Simulation summary

According to r2SCAN meta-GGA, SrAg4Au (F-43m) has a states at the Fermi level of 0.38 per eV per atom.
According to r2SCAN meta-GGA, CaMg3In9 (C2/m) has a states at the Fermi level of 0.39 per eV per atom.
According to r2SCAN meta-GGA, V2ReRu (P4/mmm) has a states at the Fermi level of 0.84 per eV per atom.
According to r²SCAN+rVV10, Ti2SbTe2 (R-3m) has a states at the Fermi level of 0.61 per eV per atom.
At the r2SCAN meta-GGA level, BaAu2Al3 (C2/m) shows a states at the Fermi level of 0.39 per eV per atom.
At the r2SCAN meta-GGA level, La3Y3Au4 (Amm2) shows a states at the Fermi level of 0.94 per eV per atom.
According to r2SCAN meta-GGA, La2YNi (Cmcm) has a states at the Fermi level of 0.88 per eV per atom.
According to r2SCAN meta-GGA, U2Os2Zn (Immm) has a states at the Fermi level of 1.34 per eV per atom.
At the r2SCAN meta-GGA level, NiPd2Pt2 (R-3m) shows a states at the Fermi level of 0.86 per eV per atom.
At the r2SCAN meta-GGA level, AuBiAs (P3m1) shows a states at the Fermi level of 0.48 per eV per atom.
According to r2SCAN meta-GGA, Ti4Mn2Zn3C3 (C2/c) has a states at the Fermi level of 0.36 per eV per atom.
At the r2SCAN meta-GGA level, Mg6CuIn3 (P21/m) shows a states at the Fermi level of 0.37 per eV per atom.